optB88-vdW//rev-vdW-DF2 predicts that the HCOOH* → HCO* + OH* elementary step on ruthenium (0001) with 1.3 1,3-cyclohexadiene molecules per square nanometre (1.59 nm² cell, chd: 1,3-cyclohexadiene) (remark: the same calculation in rev-vdW-DF2 missed its lab check on clean surfaces' barriers; the search may have missed a lower arrangement of the layer; the clean surface's cell may differ in width) has a transition-state energy relative to that on the clean surface, both referenced to the gas phase of -0.08 eV.

DFT-r2SCAN predicts that a La_Zr-Y_Hf pair in HZO (space group #7) (polar orthorhombic phase, Hf and Zr in alternate (001) planes, charge 0, atom: O with 1 Hf at 2.06 Å, 1 Zr at 2.15 Å, 1 La at 2.27 Å and 1 Y at 2.29 Å, 2.3 Å from the defect) has a ground-state q_Bader(O) of -1.33 e and a defect-induced change in the Bader charge on oxygen of 0.01 e.

RPBE predicts that palladium monosilicide (space group #62) (MnP-type structure, axes b < a < c, in shear on (001) along [010], other stresses relaxed) (remark: not checked against measurements; in r2SCAN an instability sets in before the peak) has an engineering shear strain γ at the ideal shear strength of 25.8 %.

ωB97X-D3(BJ) gives the reactant complex of the gas-phase abstraction Rh(EtCp)(chd) + OH → Rh(cyclo[C(CH2CH2)CHCHCHCH])(chd) + H2O (doublet; chd: 1,3-cyclohexadiene) a r(C–H) of the scissile bond of 1.10 Å, a C-H Mayer bond order (bond broken by the reaction) of 0.96, an O–H distance (bond formed in the reaction) of 2.48 Å and a Mayer bond order of the new O–H bond made by the reaction of 0.00.